Simulation summary

Calculations on the (11-20) surface of B2NP (R3m) (7.3 Å film) with vdW-DF2 yield an ionization energy of 5.4 eV.
Calculations on the (010) surface of MgCd2HgSe4 (Cm) (8.6 Å film) with AM05 yield an ionization energy of 5.8 eV.
Calculations on the (100) surface of GaAl2SbAs2 (I-4m2) (8.4 Å film) with PBE yield an ionization energy of 4.9 eV.
With PBE, we obtain for a (11-20)-oriented Si5 Sn1 surface (P3m1, #156) (hydrogen-terminated film, 8.0 Å thick) an ionization energy of 4.7 eV.
With HSE06, we obtain for a (100)-oriented As1 Ga3 Sb2 surface (Imm2, #44) (slab thickness = 4.3 Å) an ionization energy of 5.4 eV.
Calculations on a (100)-oriented As2 Ga3 P1 surface (Imm2, #44) (slab thickness = 6.0 Å) with revPBE yield an ionization energy of 5.0 eV.
With PBEsol0, we obtain for a (100)-oriented tetragonal ZrOS surface (slab thickness = 14.4 Å) an ionization energy of 6.9 eV.
Calculations on the (11-20) surface of AuAlTe2 (P3m1) (6.6 Å film) with PBEsol yield an ionization energy of 5.2 eV.
With PBE+D3(BJ), we obtain for a (11-20)-oriented ordered Sn<sub>0.25</sub>Ge<sub>0.75</sub> surface (R3m, #160) (hydrogen-terminated film, 6.3 Å thick) an ionization energy of 4.5 eV.
Calculations on Te substituting for S (site 2 of 3) in a sheet of Ge2S3Se (1 in 18) with PBEsol+D3(BJ) (remark: doubtful) yield an ionization energy of 5.9 eV.
Calculations on a (11-20)-oriented Al1 Sb2 Sc1 surface (R3m, #160) (slab thickness = 8.9 Å) with LDA (remark: doubtful: the cells may differ in a second way, such as a distortion that only some of them made, so their differences needn't come from the stated change) yield an ionization energy of 5.2 eV.
Calculations on a (11-20)-oriented As2 O6 Sr1 surface (P-31m, #162) (slab thickness = 7.4 Å) with PBEsol yield an ionization energy of 7.2 eV.